Computed values

HfZrSe₄ (P-4m2, tetragonal) | PW91 | formation energy per atom -1.08 eV atom⁻¹
K₂LiAs (P6₃/mmc, hexagonal) | PET-MAD-S 1.6 (machine-learned potential) | formation energy per atom -0.56 eV atom⁻¹
Pb2BiTaO6 (Amm2) | DFT (LDA) | formation energy per atom -1.90 eV atom⁻¹
Sc₂Ti₂O₇ (Fd-3m, cubic) | DFT-r2SCAN | formation energy per atom -3.53 eV atom⁻¹
SbGaSe2Te, sheet | DFT-PBEsol (remark: doubtful: it includes the strain energy of another functional's geometry) | formation energy per atom -0.21 eV atom⁻¹
W₃TiS₇Se (P3m1, trigonal) | DFT (LDA) (remark: doubtful: it includes the strain energy of another functional's geometry) | formation energy per atom -1.20 eV atom⁻¹
Li2Sn2C3 (R3m) | DFT-PBE (remark: doubtful: it includes the strain energy of another functional's geometry) | formation energy per atom 0.89 eV atom⁻¹
HfW₂Ge₃Si₃ (I4mm, tetragonal) | PET-OMat-S (machine-learned potential) | formation energy per atom -0.16 eV atom⁻¹
CdAl₂ (P-3m1, trigonal) | PET-OMat-S (machine-learned potential) | formation energy per atom 0.10 eV atom⁻¹
Pb₂CGe (R3m, rhombohedral) | PBE+SOC (remark: doubtful: it includes the strain energy of another functional's geometry) | formation energy per atom 1.05 eV atom⁻¹
AgInGe₂O₆ (R-3, rhombohedral) | SevenNet-0 (machine-learned potential) | formation energy per atom -1.34 eV atom⁻¹
BN (F-43m) | DFT-r2SCAN (remark: doubtful: it includes the strain energy of another functional's geometry) | formation energy per atom -1.32 eV atom⁻¹ [observed: formation enthalpy -266.8 kJ/mol (cubic (c-BN), 298 K, fluorine combustion calorimetry)]
LaScAl₂O₆ (I-42m, tetragonal) | SCAN (remark: doubtful: it includes the strain energy of another functional's geometry) | formation energy per atom -3.59 eV atom⁻¹
SrFe₂Al₂O₆ (I4cm, tetragonal) | PBE+U | formation energy per atom -2.38 eV atom⁻¹
MgZnO₂ (P3m1, trigonal), 12% unlike-species pairs, P3m1 ordering | MACE-MPA-0+D3(BJ) (machine-learned potential) | formation energy per atom -2.21 eV atom⁻¹
Ni₃Fe (Pmmn, orthorhombic) | DFT-PBEsol | formation energy per atom -0.06 eV atom⁻¹
Sn₃Si₅Ge₈ (Pmm2, orthorhombic) | LDA+SOC (remark: doubtful: it includes the strain energy of another functional's geometry) | formation energy per atom 0.08 eV atom⁻¹
Al2NP (P3m1) | PBE+D3(BJ) | formation energy per atom -0.70 eV atom⁻¹
Nb2TaRu3 (P4/mmm) | DFT-PBE | formation energy per atom -0.24 eV atom⁻¹
CoNi2Cu3Sn2 (Pm) | DFT-PBEsol | formation energy per atom -0.06 eV atom⁻¹
InNiSb₂ (P-4m2, tetragonal) | rSCAN (remark: doubtful: it includes the strain energy of another functional's geometry) | formation energy per atom 0.02 eV atom⁻¹
HfZrO4 (P-4m2) | DFT-PBEsol | formation energy per atom -3.56 eV atom⁻¹
PtCoGeSi (P2₁/m, monoclinic) | DFT-r2SCAN | formation energy per atom -0.46 eV atom⁻¹
Nb₂SSe₃ (P3m1, trigonal) | DFT (LDA) (remark: doubtful: it includes the strain energy of another functional's geometry) | formation energy per atom -0.98 eV atom⁻¹
AgCu3V4O12 (Immm) | PBE+U | formation energy per atom -1.76 eV atom⁻¹
NaSb3O9 (P6/mmm) | DFT-PBEsol | formation energy per atom -1.03 eV atom⁻¹
GeBi3SbSe7 (P3m1) | rev-vdW-DF2 | formation energy per atom -0.34 eV atom⁻¹
SnGa₂Te₄, two-dimensional crystal | DFT-PBEsol | formation energy per atom -0.18 eV atom⁻¹
Ti7PdSi8 (Pm) | DFT-r2SCAN (remark: doubtful: it includes the strain energy of another functional's geometry) | formation energy per atom -0.67 eV atom⁻¹
Sr₃Ir₂S₇ (C2/m, monoclinic) | optB88-vdW (remark: doubtful: it includes the strain energy of another functional's geometry) | formation energy per atom -1.26 eV atom⁻¹
YSbO4 (I41/amd) | DFT (LDA) | formation energy per atom -2.38 eV atom⁻¹
Zr₂Ni₂In (P4/mbm, tetragonal) | DFT-PBE | formation energy per atom -0.52 eV atom⁻¹